formula, space group, case, method, remark, result, observed
ordered InSe0.75S0.25, Cm, -, MACE-MPA-0+D3(BJ) (machine-learned potential), -, formation energy -0.53 eV/atom, -
CaB6, Pm-3m, "(110) surface, 8.8 Å film", r²SCAN, -, mean distance to the nearest neighbour 1.849 Å; distance between the film's outermost nuclei 7.559 Å; shortest distance between two atoms 1.636 Å, -
ordered AlSe0.5S0.5, -, "neutral S vacancy defect in a sheet, simulation box of 36 atoms", GGA-PBEsol, -, electron affinity 4.40 eV, -
B2 RuAl, Pm-3m, -, GGA-PBEsol, -, density of states within about 0.2 eV of the Fermi level 0.807 states/eV per atom; mean Fermi velocity 5.490 10⁵ m/s, -
PdTe2, -, "(10-10) thin film, ≈11 Å thick, Te → S substitution at the outermost Te sites", r²SCAN, -, work function 5.40 eV, -
hcp In, P63/mmc, "(0001)-oriented surface, thickness t = 7.9 Å", r²SCAN, -, density of states within about 0.2 eV of the Fermi level 0.498 states/eV per atom, -
Ni3Sn4, C2/m, "(001)-oriented surface, thickness t = 9.9 Å", LDA, -, work function 4.57 eV, -
InGaAlP3, P3m1, "(11-20)-oriented surface, thickness t = 7.9 Å", PBE+D3(BJ), -, electron affinity 4.12 eV, -
HfNBr, Pmmn, "sheet, 3 layers", r2SCAN+rVV10, -, theoretical smallest direct gap 2.516 eV, -
La2NiSi3, P-6m2, "(11-20)-oriented surface, thickness t = 4.0 Å", GGA-PBE, -, density of states within about 0.2 eV of the Fermi level 0.773 states/eV per atom, -
fcc Au, -, -, PET-OMAD-S (machine-learned potential), -, shear modulus (Hill average) 17.57 GPa; Young's modulus (Hill average) 50.86 GPa; elastic constant C11 176.6 GPa; elastic constant C12 152.9 GPa; elastic constant C44 22.94 GPa, "shear modulus 28.5 GPa (polycrystal, hard-drawn), Young's modulus 79 GPa (fcc, 293 K, annealed), C11 186 GPa (single crystal, 298 K, adiabatic), C12 159 GPa (fcc), C44 42 GPa (fcc)"
FeCoNi, P3m1, -, r2SCAN+rVV10, -, density of states within about 0.2 eV of the Fermi level 0.950 states/eV per atom; mean Fermi velocity 3.081 10⁵ m/s; spin polarisation near the Fermi level -71.59 %; largest spin moment on one atom 2.893 μB, -
TaSi2, -, "(0001) thin film, ≈11 Å thick, Ta → Nb substitution at the outermost Ta sites", GGA-PBE, -, work function 4.08 eV, -
In4YGaAl6N12, P1, "neutral N vacancy defect (site 8 of 12), 24-atom simulation cell, with respect to the elemental phases", GGA-PBEsol, -, formation energy 4.63 eV, -
CaF2-type CoSi2, -, "(110)-oriented surface, thickness t = 15.0 Å", GGA-PBEsol, -, mean distance to the nearest neighbour 2.296 Å; distance between the film's outermost nuclei 13.23 Å; shortest distance between two atoms 2.275 Å, -
Co2Cu2Al, I4/mmm, -, GGA-PBE, -, magnetic moment 0.27 μB/atom, -
ordered PbHf0.5Ti0.5O3, I4/m, -, LDA+U, doubtful, hole mass (harmonic mean over directions) 0.673 m_e, -
ordered Ga0.5In0.5As0.5Sb0.5, P3m1, "(11-20)-oriented surface, thickness t = 8.6 Å", GGA-PBEsol, -, electron affinity 3.85 eV, -
rock-salt YN, Fm-3m, "(110) surface, 3.5 Å film", SCAN, -, ionization potential 2.76 eV, -
CuInO2, P63/mmc, "N-for-O substitution, 25% N doping", GGA-PBEsol, doubtful, net spin moment of the cell 0.977 μB, -
CoAl2, I4/mmm, "(001)-oriented surface, thickness t = 16.6 Å", GGA-PBE, -, surface energy 1.66 J/m2, -
Hf2TiVO8, Pm, "Ta-for-Hf substitution (site 1 of 2), 1 in every 4 substituted", GGA-PBE, -, theoretical widest gap near the Fermi level 2.298 eV; theoretical gap between filled and empty levels 0.000 eV, -
3R-NbS2, R3m, "sheet, 2 layers", PBE+D3(BJ), -, mean distance to the nearest neighbour 2.468 Å; height between the outermost atoms 9.075 Å; mean spacing of the layers 5.936 Å, -
ordered Ge1.5Si1.5N4, C2, -, HSE06, -, theoretical widest gap near the Fermi level 4.558 eV; theoretical gap between filled and empty levels 4.558 eV, -